Computed values

monoclinic-phase (001) HfO$_2$ on top of a-SiO$_2$, added Hf atom (bonded to 6 O at 1.98 to 2.22 Å; 1.1 Å into the amorphous SiO2 from the interface) at interstitial Hf (charge 0; 1.1 Å into the amorphous SiO2 from the interface) in a stack
functional: HSE06 ΔSCF
remark: atoms' shifts narrowly missed their lab check; one small model of the interface; includes a wider rearrangement of the stack; atoms move off their sites; the frozen core made Hf's shifts 21% too large in test molecules; includes this model's interface dipole
Hf 4f XPS chemical shift from the mean line inside the monoclinic HfO$_2$ layer of the defect-free stack: 0.12 eV

two-atom system of uncharged Li and Lu in free space, lowest electronic state identified
functional: scalar-relativistic r2SCAN
excitation energy from the lowest to the next electron configuration found at 0.125 Å: 0.19 eV
excitation energy from the lowest to the next electron configuration found at 0.15 Å: 0.08 eV
excitation energy from the lowest to the next electron configuration found at 0.2 Å: 0.69 eV
excitation energy from the lowest to the next electron configuration found at 0.25 Å: 0.96 eV
excitation energy from the lowest to the next electron configuration found at 0.3 Å: 0.62 eV
excitation energy from the lowest to the next electron configuration found at 0.35 Å: 0.19 eV

a-Si$_3$N$_4$ with an areal density of 4.3 per nm² for NH$_2$ and 4.3 per nm² for NH, reaction N-H* + Hf(NMe2)4 → N-Hf(NMe2)3* + HNMe2 (Hf(NMe2)4 = tetrakis(dimethylamido)hafnium) at a full inhibitor layer of HCOOH (bound by HCOOH + NH2* → CHO2* + NH3; 4.3 per nm²), simulation cell cross-section 1.16 nm²
functional: ωB97M-V//r2SCAN+rVV10
remark: not checked against measurements; its edge-sharing tetrahedra may be unusually reactive; one patch of a glass that a learned potential made; the slab has a lower form
reaction energy to the adsorbed products, relative to the separated reactants: -1.45 eV

ZrO$_2$ in non-crystalline form, reaction Zr-O + H2 → Zr-H + H-O of one molecule with one Zr-O bond, one bond selected for low E$_{TS}$, r = 2.07 Å, CN(attacked Zr) = 6 O, CN(leaving O) = 3 Zr, θ(Zr–O–Zr) = 126° and 129° relative to the bond
functional: r2SCAN on r2SCAN+rVV10 geometries
remark: not checked against measurements; a learned potential made the glass; other bonds change too; the search is unsure in glasses with a metal
pre-reactive complex energy relative to the separated reactants (free molecule and empty glass): 0.61 eV

dissociation of adsorbed CH$_3$C(O)N into adsorbed CH$_2$C(O)N and H on Cu(111)
functional: r2SCAN+rVV10//rev-vdW-DF2
remark: the same calculation in rev-vdW-DF2 missed its lab check
activation energy from the adsorbed reactant: 1.79 eV

bare (110) face of tungsten, reaction Hf(OtBu)4 → Hf(OtBu)3* + OtBu* (Hf(OtBu)4 = tetrakis(tert-butoxo)hafnium) at a full inhibitor layer of bis(dimethylamino)dimethylsilane (bound by SiMe2(NMe2)2 → SiC4H12N* + C2H6N*; 1.3 per nm²), 1.48 nm² periodic slab, gas held at 10 Pa
functional: transition-state theory on optB88-vdW//r2SCAN+rVV10
remark: not checked against measurements; from a constrained structure, not a true saddle; the inhibitors move aside, over an unknown barrier; with estimated vibrations
log10(k/s⁻¹) from the adsorbed state at 250 °C: -21.1

B on the Si site at the (103)[010] symmetric tilt grain boundary in C11b WSi$_2$, one solute per 1.00 nm² of boundary area
functional: PBEsol
remark: not checked against measurements
min E$_{seg}$ vs. substitutional solute in bulk WSi$_2$ (E$_{seg}$ < 0: segregation favored): -0.27 eV

amorphous HfO$_2$ surface with an F coverage of 6.7 nm⁻², etch step *HfF4 + *O + HF(g) + HF(g) → *HfF4-F + *O-H + HF(g) (HF splitting its H-F bond over HfF4 and O, with a second HF as the proton's relay), starting geometry around one Hf atom: Hf-O bonds of 1.96, 2.03, 2.03 Å, Hf-F bonds of 2.16, 2.18, 2.25, 2.43 Å, in a cell of 1.19 nm²
functional: r2SCAN+rVV10
remark: one patch of a glass that a learned potential made; one site of one small amorphous model; the saddle covers only a later part of the step; the saddle may be that of another motion; the surface is metastable, as it has a lower form
Hf-F separation at the saddle point (bond formed in the reaction): 1.91 Å
F-H separation at the saddle point (bond formed in the reaction): 0.93 Å
O-H separation at the saddle point (bond formed in the reaction): 0.97 Å
F-H interatomic distance at the saddle point, shorter of two bonds the reaction breaks: 2.46 Å
F-H distance at the transition state, a bond that the reaction breaks, longer of two: 4.30 Å
lower bound on the magnitude of the transition-state imaginary frequency: 157 cm^-1

the gas-phase dissociation ZnBr → Zn + Br
functional: r2SCAN-D4//ωB97X-D3(BJ)
remark: not checked against measurements
BDE(0 K): 1.88 eV

two-atom system of uncharged Cl and Cd in free space, spin-polarized (unrestricted), lowest state found
functional: scalar-relativistic r2SCAN
N$_α$ − N$_β$ at R = 1.3 Å: 1
N$_α$ − N$_β$ at R = 1.4 Å: 1
N$_α$ − N$_β$ at R = 1.5 Å: 1
N$_α$ − N$_β$ at R = 1.6 Å: 1
N$_α$ − N$_β$ at R = 1.8 Å: 1
N$_α$ − N$_β$ at R = 2 Å: 1

bare (0001) face of ruthenium, trihydrido(trimethylamine)aluminium adsorbed, simulation cell cross-section 1.01 nm²
functional: transition-state theory on rev-vdW-DF2//r2SCAN+rVV10
remark: this method missed its lab check on desorption
molecular desorption activation energy from the local Arrhenius slope at 250 °C: 3.99 eV
log10 of the rate coefficient for molecular desorption in s⁻¹ at 150 °C: -30.0
log10 of the rate coefficient for molecular desorption in s⁻¹ at 250 °C: -20.9
log10 of the rate coefficient for molecular desorption in s⁻¹ at 350 °C: -14.8
log10 of the rate coefficient for molecular desorption in s⁻¹ at 450 °C: -10.3

wurtzite GaN [P63mc], P on N's site, charge +1, spin 1/2, about C1 symmetry, nucleus: N with 4 Ga at 1.93 to 1.97 Å, 3.2 Å from the atom with the most spin
functional: PBEsol on HSE06 geometries
remark: the sign means little, as η is near 1
C$_Q$(¹⁴N): 0.31 MHz

amorphous oxide with a metal composition of In:Ga:Zn = 1:2:1, 14 O atoms (those within 4 Å of the defect) at an O vacancy (charge +2; the missing O was bonded to 1 In and 2 Ga; nearest metals In at 1.8 Å, Ga at 1.9 Å, Ga at 2.2 Å, Ga at 3.5 Å and Zn at 3.7 Å)
functional: r2SCAN
remark: not checked against measurements; a learned potential made the glass; includes a lasting rearrangement of the glass; without the cell's charged background, about 0.2 eV higher per unit of positive charge
mean initial-state O 1s core-level shift (CLS) in binding energy vs. the same atoms without the defect: -0.02 eV

hydrogen atom adsorbed on the clean (110) facet of IrO$_2$, surface concentration 0.83E14 cm-2
functional: r2SCAN+rVV10
remark: the thin slab distorts
shortest bond from adsorbate H to surface O: 0.96 Å

Hf at the coincidence-site-lattice interface Cu(111)/bcc Ta(110), one impurity atom per 0.78 nm², near-coincidence match of 14:10 surface cells, in-plane rotation 10.2°, misfit accommodated by straining the tantalum 3.1% and -2.7%
functional: r2SCAN
remark: this method missed its lab check; an idealized interface, with no sites tried inside the Ta; the conductor would break within itself first
change in Griffith work of interfacial separation per solute atom (Rice-Wang, negative if embrittling), solute on the copper fracture surface: 0.20 eV
ΔW$_{sep}$ (solute on the Cu fracture surface): 0.04 J/m²

wurtzite Al$_{0.75}$Sc$_{0.25}$N with Zn on 18.8% of the cation sites and compensating vacancies on 6.25% of the N sites, fully relaxed, single Al$_{27}$Sc$_{12}$Zn$_9$N$_{45}$ SQS
functional: r2SCAN+rVV10
longitudinal sound velocity v$_{33}$^D: 7.83 km/s

NF$_3$ on the (101) surface of α-cristobalite SiO$_2$ carrying 4.9 Si–CH$_3$ groups per nm², 0.61 intact molecules per nm²
functional: rev-vdW-DF2//r2SCAN+rVV10
remark: not checked against measurements; at best metastable, as a reacted form is lower in r2SCAN+rVV10
adsorption energy E$_{ads}$ (negative = exothermic): -0.14 eV

CCO adsorbed on Rh(111) precovered with 7.9 O per nm², 1.01 nm² cell
functional: rev-vdW-DF2
remark: this method missed its lab check on clean surfaces; the layer rearranges into a higher form than its reference, and a lower one may exist; the search may have missed a lower arrangement of the layer
ΔE$_{form}$ with CH$_4$, H$_2$O and H$_2$ gases as the energy reference: 3.90 eV
weakening of adsorption relative to the clean surface (positive if weaker): 1.11 eV

amorphous InGaZnO4 of low density (5.24 g/cm³), H atom (neighbours Ga at 1.55 Å (which has 4 O); nearest O at 2.57 and 2.61 Å) at interstitial H (charge -1; as H on metal; nearest metals Ga at 1.5 Å, Zn at 2.7 Å, Ga at 2.8 Å, Ga at 3.0 Å and In at 3.0 Å)
functional: HSE06 on r2SCAN geometries
remark: such values missed their lab check, which had only other elements; a learned potential made the glass; usually not the lowest form at this charge
²H NMR quadrupolar coupling parameter C_Q: 0.076 MHz
EFG asymmetry parameter η: 0.08

aluminum [Fm$\bar{3}$m, no. 225], (111) cleavage through a layer of substitutional Li on Al sites, 1 Li per 4 primitive in-plane unit cells (planar density 3.63 × 10¹⁴ cm⁻²), electrically neutral cell, fracture plane between layers initially 2.30 Å apart
functional: r2SCAN+rVV10 on r2SCAN geometries
remark: not checked against measurements
change in the work of rigid separation from the pure host value, per lithium atom: -0.26 eV
peak cohesive stress in unrelaxed cleavage, approximated by the stress at r2SCAN's peak-stress opening: 13.0 GPa
relative change in maximum cleavage stress with respect to the pristine crystal, estimated at the separation where the r²SCAN traction peaks: -7.2 %

aqueous conversion of [In(H2O)6]³⁺ (octahedral, singlet) to [In(H2O)8]³⁺ (square antiprismatic, singlet), equation balanced using liquid H2O
functional: LC-ωPBE-D3(BJ)/SMD//B3LYP-D4 with no outer waters
remark: not checked against measurements
standard free energy change ΔG° at 25 °C: 40.1 kJ/mol

amorphous In-Zn mixed oxide with a molar In-to-Zn ratio of 2:1, O atom (bonded to 3 In and 1 Zn; 3.82 Å from the defect) at an O vacancy holding one H (charge +1; as H on metal; the missing O was bonded to 2 In and 2 Zn; nearest metals In at 2.1 Å, Zn at 2.2 Å, Zn at 2.6 Å, In at 2.6 Å and Zn at 3.3 Å)
functional: r2SCAN
remark: not checked against measurements; a learned potential made the glass; without the cell's charged background, about 0.2 eV higher per unit of positive charge; with the core hole its sign may differ
O 1s binding energy shift in the initial-state approximation, relative to the O mean in the pristine film: 0.18 eV
initial-state O 1s core-level binding energy shift relative to the same atom in the defect-free structure: 0.08 eV

chlorine adatom on a clean nickel (100) surface, surface concentration 1.04E14 cm-2
functional: RPBE
remark: the same calculation in r2SCAN+rVV10 missed its lab check
adsorption energy E$_{ads}$ (negative = exothermic): -3.35 eV
E$_{ad}$ referenced to 0.5 Cl$_2$: -2.06 eV

free-standing monolayer 1H-MoS$_2$ with one Nb_Mo substitutional defect and one adsorbed Ti atom
functional: r2SCAN+rVV10
remark: this method missed its lab check
E$_b$ at the lowest-energy site, relative to the free atom (positive = bound): 4.09 eV
transition-state energy for penetration relative to the free atom: -0.69 eV
energy at the most stable site relative to bulk Ti: 0.79 eV
energy of the penetration transition state referenced to bulk Ti: 4.18 eV
energy at the global minimum site vs. adatom on the pristine sheet: -1.65 eV
transition-state energy of through-layer migration, adatom on the pristine layer as reference: 1.75 eV

silicon, complex of Zn at a substitutional site and Zn at a substitutional site, charge 0, spin 1, about D3d symmetry, nucleus: Si with 4 Si at 2.35 to 2.36 Å, 3.8 Å from the atom with the most spin, mean of 12 alike
functional: r2SCAN on HSE06 geometries
remark: the ground state is unsure; probably depends on the cell's size
Voronoi spin population of the atom: 0.018 electrons

prereaction complex for the ligand exchange WOF4(g) + AlCl3(g) → WOClF3(g) + AlCl2F(g), singlet state
functional: ωB97M-V//ωB97X-D3(BJ)
remark: not checked against measurements
H$_{rel}$ (298 K, separated reactants as zero): -71.9 kJ/mol

dissociation of adsorbed MoO$_2$Cl$_2$ into adsorbed MoO$_2$Cl and Cl on H-precovered Mo(110) (10.7 H atoms per nm²), cell cross-section 1.12 nm^2
functional: harmonic transition-state theory on r2SCAN+rVV10//rev-vdW-DF2
remark: the same calculation in rev-vdW-DF2 missed its lab check on clean surfaces' barriers; may be too fast, as any rise to the separated fragments isn't counted
log₁₀ of the reaction probability per gas-surface collision at 300 °C, without blocking by the layer: 0.0

Si-alloyed polar Pca2₁ HfO$_2$ with Si on 6.25% of cation sites, (001)-oriented film at -3% epitaxial strain, biaxial, one Hf$_{30}$Si$_2$O$_{64}$ special quasirandom structure, uniform switching in which polar layers become spacers and vice versa
functional: r2SCAN
remark: the same calculation in r2SCAN+rVV10 missed its lab check; real films switch at far lower fields
E$_c$,int from the path's maximum slope, forward direction: 18.3 MV/cm
ideal coercive field from the steepest point of the switching energy profile, backward: 18.2 MV/cm

GaPtCa [Pnma, no. 62], crystal structure from r2SCAN, cell edges b, a, c in order of increasing length
functional: r2SCAN + SOC
ρλ along the a axis at constant λ: 17.6 ×10⁻¹⁶ Ω m²
ρλ along the b axis at constant λ: 12.0 ×10⁻¹⁶ Ω m²
resistivity–mean free path product for transport along c, constant-λ approximation: 33.0 ×10⁻¹⁶ Ω m²
ρ·λ (constant-MFP model, with ρ taken as 3/Tr σ): 17.6 ×10⁻¹⁶ Ω m²

gas-phase reaction ScCl3(NMe3) → ScCl3 + NMe3
functional: a collision-limit estimate on r2SCAN-D4//PBE0-D3(BJ)
remark: not checked against measurements
log10 of an upper bound on the high-pressure rate constant in s⁻¹ at 200 °C: -0.4
log10 of an upper bound on the high-pressure rate constant in s⁻¹ at 300 °C: 2.9
log10 of an upper bound on the high-pressure rate constant in s⁻¹ at 400 °C: 5.2

amorphous oxide with a metal composition of In:Ga:Zn = 2:1:1, O atom (bonded to 2 In, 1 Ga and 1 Zn; 2.89 Å from the defect) at interstitial H (charge -1; as H on metal; nearest metals Ga at 1.8 Å, In at 2.0 Å, Zn at 2.5 Å, In at 3.1 Å and Ga at 3.2 Å)
functional: HSE06 on r2SCAN geometries
remark: such values missed their lab check; a learned potential made the glass; usually not the lowest form at this charge
¹⁷O NMR quadrupolar coupling parameter C_Q: -3.12 MHz

gas-phase proton-transfer reaction SiH$_2$Cl$_2$ + HCOOH → SiH$_2$ClOCHO + HCl
functional: ωB97X-D3(BJ)
d(Si-Cl) for the reacting bond of reactant 1: 2.04 Å
Mayer's bond order for the reacting silicon-chlorine bond in the first-listed reactant: 1.18
Hirshfeld charge of Si in the first reactant: 0.35 e
H–O interatomic distance for the bond undergoing reaction in the second reactant: 0.97 Å
Mayer bond order in reactant 2 of the H–O bond involved in the reaction: 0.95